First-principles data

Compound	Space group	System	Functional	Remark	Result
Ba2SrPbSe4	P2/m	+0.75% biaxial strain in the (001) plane	PBEsol	without LO-TO splitting	highest Γ-point phonon frequency 142 cm⁻¹
Mg$_{2}$O$_{6}$ScTa	#146	+1.5% biaxial strain in the (0001) plane, other dimensions held	HSEsol	-	calculated smallest valence-to-conduction band gap at the same k-point 6.086 eV
CrB-type BNi	-	-	revTPSS	-	mean density of states in a window of roughly ±0.2 eV centred on E$_{F}$ 0.275 states/eV per atom; average electron speed at the Fermi level 5.011 10⁵ m/s
Cu$_{2}$Ti$_{3}$	#139	on the lattice of Zr3Cu2	r²SCAN	without LO-TO splitting	highest Γ-point phonon frequency 174 cm⁻¹